Computed values

diamond cubic silicon, (C_i + Au_Si) complex, charge 0, spin 3/2, about Cs symmetry, nucleus: Si with 4 Si at 2.32 to 2.36 Å, 3.31 Å from the atom with the most spin, mean of 2 alike | HSE (remark: a state with opposed spins is lower; the ground state is unsure; the isotropic part lacks core polarization) | ²⁹Si isotropic hf coupling (Axx + Ayy + Azz)/3 -21.0 MHz | axial component b of the ²⁹Si hyperfine tensor (A∥ = a + 2b) -2.09 MHz